formula; space group; system; method; result
GeSi2O6; C2; -; mBJ; computed band gap 6.80 eV
alpha-MgH2; P42/mnm; (001) surface, 9.0 Å film; rev-vdW-DF2; IP 5.66 eV
ordered Mg0.5Zn0.5O; R-3m; (11-20) surface plane, 6.1 Å film; PBE; "⟨dNN⟩ 2.011 Å; separation of the film's two opposite outermost atomic planes 4.547 Å; closest atom–atom distance 1.986 Å"
L11 AgSbTe2; -; neutral point defect Ag_i, 28-atom cell, from the pure elements; PET-OMat-S (machine-learned potential); E_f 0.69 eV